Computed values

r2SCAN+rVV10 gives MnFe2S4 (R3m) a maximum local magnetic moment of 3.87 μB, a saturation magnetisation μ_0M_s of 0.43 T, a spin polarization ratio at the Fermi energy (absolute value) of 5 % and a magnetic energy difference ΔE = E_other − E_FM (lowest-energy other order) of -239 meV per magnetic atom.
r2SCAN predicts that Ni1 O4 Re1 (P2₁/c, No. 14) has a maximum local magnetic moment of 1.55 μB, a saturation magnetisation μ_0M_s of 0.25 T, a spin polarization ratio at the Fermi energy (absolute value) of 72 % and a magnetic energy difference ΔE = E_other − E_FM (lowest-energy other order) of 19 meV per magnetic atom.
r2SCAN+U predicts that Cs3Ni2O5 (Cm) (remark: the magnetic order is undecided) has a maximum local magnetic moment of 1.87 μB, a saturation magnetisation μ_0M_s of 0.05 T and a magnetic energy difference ΔE = E_other − E_FM (lowest-energy other order) of -257 meV per magnetic atom.
r2SCAN gives Li2V7O9 (C2/m) a maximum local magnetic moment of 1.92 μB, a saturation magnetisation μ_0M_s of 0.00 T, a spin polarization ratio at the Fermi energy (absolute value) of 0.0 % and a magnetic energy difference ΔE = E_other − E_FM (lowest-energy other order) of -314 meV per magnetic atom.
r2SCAN predicts that CuHgF4 (I4/mcm) has a maximum local magnetic moment of 0.75 μB, a saturation magnetisation μ_0M_s of 0.00 T and a magnetic energy difference ΔE = E_other − E_FM (lowest-energy other order) of -1 meV per magnetic atom.
r2SCAN+rVV10 predicts that Br9 Cs3 Mo2 (P6₃/mmc, No. 194) has a maximum local magnetic moment of 1.91 μB and a saturation magnetisation μ_0M_s of 0.00 T.
r2SCAN predicts that Co1 Na4 S4 (P-42₁c, No. 114) has a maximum local magnetic moment of 2.73 μB and a saturation magnetisation μ_0M_s of 0.00 T.
r2SCAN predicts that U4TiC3 (R-3m) (remark: the magnetic order is undecided) has a maximum local magnetic moment of 0.49 μB, a saturation magnetisation μ_0M_s of 0.20 T, a spin polarization ratio at the Fermi energy (absolute value) of 42 % and a magnetic energy difference ΔE = E_other − E_FM (lowest-energy other order) of 0.0 meV per magnetic atom.
r2SCAN+U+rVV10 predicts that Cl5 Co2 Cs1 (Cmmm, No. 65) has a maximum local magnetic moment of 2.65 μB, a saturation magnetisation μ_0M_s of 0.00 T and a magnetic energy difference ΔE = E_other − E_FM (lowest-energy other order) of -59.9 meV per magnetic atom.
r2SCAN gives B2 Fe2 Th1 (I4/mmm, No. 139) a maximum local magnetic moment of 1.58 μB, a saturation magnetisation μ_0M_s of 0.00 T, a spin polarization ratio at the Fermi energy (absolute value) of 0.0 % and a magnetic energy difference ΔE = E_other − E_FM (lowest-energy other order) of -16.6 meV per magnetic atom.
r2SCAN+U gives As2 Cs2 Mn2 O9 (R-3m, No. 166) a maximum local magnetic moment of 3.13 μB, a saturation magnetisation μ_0M_s of 0.00 T and a magnetic energy difference ΔE = E_other − E_FM (lowest-energy other order) of -83 meV per magnetic atom.
r2SCAN+U predicts that Co1 Cs2 Ni1 O4 (C2, No. 5) has a maximum local magnetic moment of 2.70 μB, a saturation magnetisation μ_0M_s of 0.00 T and a magnetic energy difference ΔE = E_other − E_FM (lowest-energy other order) of -263 meV per magnetic atom.
r2SCAN predicts that Li1 Mn1 Se2 (I-42d, No. 122) has a maximum local magnetic moment of 3.84 μB, a saturation magnetisation μ_0M_s of 0.49 T, a spin polarization ratio at the Fermi energy (absolute value) of 100 % and a magnetic energy difference ΔE = E_other − E_FM (lowest-energy other order) of 38 meV per magnetic atom.
r2SCAN+U gives Ba1 Ni1 O6 Po1 Sr1 (F-43m, No. 216) a maximum local magnetic moment of 1.63 μB, a saturation magnetisation μ_0M_s of 0.00 T and a magnetic energy difference ΔE = E_other − E_FM (lowest-energy other order) of -88 meV per magnetic atom.
r2SCAN predicts that Gd1 Li1 Si1 Te4 (Pnma, No. 62) (remark: the magnetic order is undecided) has a maximum local magnetic moment of 7.03 μB, a saturation magnetisation μ_0M_s of 0.00 T and a magnetic energy difference ΔE = E_other − E_FM (lowest-energy other order) of -1 meV per magnetic atom.
r2SCAN gives Cu1 Ni3 O4 (I4/mmm, No. 139) a maximum local magnetic moment of 1.57 μB, a saturation magnetisation μ_0M_s of 0.00 T and a magnetic energy difference ΔE = E_other − E_FM (lowest-energy other order) of -135 meV per magnetic atom.
r2SCAN+rVV10 gives cobalt dioxide (Pbcn, No. 60) a maximum local magnetic moment of 0.45 μB, a saturation magnetisation μ_0M_s of 0.47 T, a spin polarization ratio at the Fermi energy (absolute value) of 100 % and a magnetic energy difference ΔE = E_other − E_FM (lowest-energy other order) of 45 meV per magnetic atom.
r2SCAN gives C1 Fe2 Si2 Th1 (P4/mmm, No. 123) (remark: the magnetic order is undecided) a maximum local magnetic moment of 1.88 μB, a saturation magnetisation μ_0M_s of 0.00 T, a spin polarization ratio at the Fermi energy (absolute value) of 0.0 % and a magnetic energy difference ΔE = E_other − E_FM (lowest-energy other order) of -1 meV per magnetic atom.
r2SCAN predicts that rhombohedral gadolinium chromium borate has a maximum local magnetic moment of 6.90 μB, a saturation magnetisation μ_0M_s of 0.96 T and a magnetic energy difference ΔE = E_other − E_FM (lowest-energy other order) of 1 meV per magnetic atom.
r2SCAN predicts that Ba2 Co1 H5 (I4mm, No. 107) has a maximum local magnetic moment of 0.57 μB, a saturation magnetisation μ_0M_s of 0.00 T and a magnetic energy difference ΔE = E_other − E_FM (lowest-energy other order) of -18 meV per magnetic atom.
r2SCAN+rVV10 predicts that Br7 Cr3 Te1 (P3m1, No. 156) has a maximum local magnetic moment of 2.96 μB, a saturation magnetisation μ_0M_s of 0.36 T and a magnetic energy difference ΔE = E_other − E_FM (lowest-energy other order) of 1 meV per magnetic atom.
r2SCAN+U gives K2 Mn1 O7 V2 (P-42₁m, No. 113) (remark: the magnetic order is undecided) a maximum local magnetic moment of 4.01 μB, a saturation magnetisation μ_0M_s of 0.00 T and a magnetic energy difference ΔE = E_other − E_FM (lowest-energy other order) of -1 meV per magnetic atom.
r2SCAN predicts that O6 Os2 Re1 (P4₂/mnm, No. 136) has a maximum local magnetic moment of 1.04 μB, a saturation magnetisation μ_0M_s of 0.00 T, a spin polarization ratio at the Fermi energy (absolute value) of 0.0 % and a magnetic energy difference ΔE = E_other − E_FM (lowest-energy other order) of -21 meV per magnetic atom.
r2SCAN+rVV10 gives Cs2RbMnCl6 (P21/c) (remark: the magnetic order is undecided) a maximum local magnetic moment of 3.61 μB, a saturation magnetisation μ_0M_s of 0.15 T and a magnetic energy difference ΔE = E_other − E_FM (lowest-energy other order) of 0.0 meV per magnetic atom.